Calculated properties

We ran r2SCAN meta-GGA on CaAg₂Ge₂ in P4/nmm, No. 129 and found that its formation energy per atom is -0.22 eV per atom.
When Zr₂Rh₅Sn in Pbam, No. 55 is calculated with r2SCAN meta-GGA, the reflectance at 450 nm is 55 %, the reflectance at 550 nm is 56 %, the reflectance at 633 nm is 57 % and the reflectance at 650 nm is 57 %.
When Y₈P₃S₄ in C2/m, No. 12 is calculated with r2SCAN meta-GGA, the bulk modulus K is 88 GPa.
We ran r2SCAN meta-GGA on BaSrAgGe3 in Fmmm and found that its elastic constant C11 is 124 GPa, its elastic constant C12 is 21.3 GPa, its elastic constant C13 is 36.2 GPa, its elastic constant C22 is 81.5 GPa, its elastic constant C23 is 17.9 GPa and its elastic constant C33 is 126 GPa.
We ran r2SCAN+rVV10 on C8H13Br2NO4 in P21 and found that its ⟨V_Bader⟩(C) is 7.5 Å³, its ⟨V_Bader⟩(H) is 6.2 Å³, its ⟨V_Bader⟩(O) is 14.9 Å³, its ⟨V_Bader⟩(N) is 6.6 Å³ and its ⟨V_Bader⟩(Br) is 35.2 Å³.
We ran r2SCAN+rVV10 on PaHBr₆ in P1̄, No. 2 and found that its formation energy per atom is -1.22 eV per atom.
When MgHfPd₂Ga₂ in P3̄m1, No. 164 is calculated with r2SCAN meta-GGA, the formation energy per atom is -0.62 eV per atom.
We ran r2SCAN+rVV10 on Cs₂Na₂ThSe₄ in C2/m, No. 12 and found that its volume per atom is 32.6 Å³/atom.
We ran r2SCAN+rVV10 shifted to the HSE06 gap on BaCd₂P₂ in P3̄m1, No. 164 and found that its n⊥c (λ = 589 nm) is 3.81 and its n (E ∥ c, λ = 589 nm) is 3.80.
We ran r2SCAN meta-GGA on RaTiF₆ in R3̄m, No. 166 and found that its volume per atom is 15.1 Å³/atom.
We ran r2SCAN meta-GGA on AgGeSbO₅ in C2/c, No. 15 and found that its conduction-band effective mass is 0.32 mₑ.
When MnTh3N6 in Cmc21 is calculated with r2SCAN meta-GGA, the magnetization M is 0.10 μB per atom.
When Sr3PtZn3 in C2/m is calculated with r2SCAN meta-GGA, the strontium 4d density of states at the Fermi energy per eV per strontium atom is 0.74, the platinum 5d density of states at the Fermi energy per eV per platinum atom is 0.16 and the zinc 3d density of states at the Fermi energy per eV per zinc atom is 0.006.
We ran r2SCAN meta-GGA on Cr₄Fe in C2/m, No. 12 and found that its bulk modulus K is 129 GPa.
When ScZrIn₆ in P4/mmm, No. 123 is calculated with r2SCAN meta-GGA, the plasma frequency is 4.86 eV, the r.m.s. Fermi speed is 7.59 ×10⁵ m/s, the ρ0λ product is 17.9 ×10⁻¹⁶ Ω m², the minimum plasma frequency is 4.73 eV, the highest plasma frequency ωp in any direction is 5.11 eV and the best-axis ρλ is 17.6 ×10⁻¹⁶ Ω m².
We ran r2SCAN+rVV10 on CuTiPSe₅ in P1̄, No. 2 and found that its elastic constant C24 is -1.0 GPa, its elastic constant C25 is 0.9 GPa, its elastic constant C26 is -0.6 GPa, its elastic constant C34 is 1.1 GPa, its elastic constant C35 is -1.1 GPa and its elastic constant C36 is 1.9 GPa.
We ran r2SCAN+rVV10 on CsZnScS₃ in Cmcm, No. 63 and found that its nearest-neighbour Zn–S distance is 2.29 Å, its nearest-neighbour Sc–S distance is 2.61 Å and its nearest-neighbour Cs–S distance is 3.48 Å.
We ran r2SCAN+rVV10 on YPo in Fm3̄m, No. 225 and found that its average Bader charge of Y is 1.56 e and its average Bader charge of Po is -1.56 e.
We ran r2SCAN+U on Ra2YV3O8 in Cmmm and found that its conduction-band effective mass is 0.97 mₑ.
We ran r2SCAN+U on K₃MoF₇ in Cm, No. 8 and found that its formation energy per atom is -2.99 eV per atom.
When FeRhSb4 in P-1 is calculated with r2SCAN meta-GGA, the formation energy per atom is -0.21 eV per atom.
We ran r2SCAN meta-GGA on Mg2TiSnO6 in R3 and found that its mh (∥ ab) is 3.6 mₑ and its hole effective mass along c is 7.6 mₑ.
When Fe₇Sb₁₀O₁₈Cl₈ in P1̄, No. 2 is calculated with r2SCAN+U+rVV10, the elastic constant C11 is 48.9 GPa, the elastic constant C12 is 28.2 GPa, the elastic constant C13 is 32.3 GPa, the elastic constant C22 is 69.2 GPa, the elastic constant C23 is 25.4 GPa and the elastic constant C33 is 55.6 GPa.
We ran r2SCAN+rVV10 on Sn₂Se₃S in R3̄m, No. 166 and found that its conduction-band effective mass is 0.37 mₑ.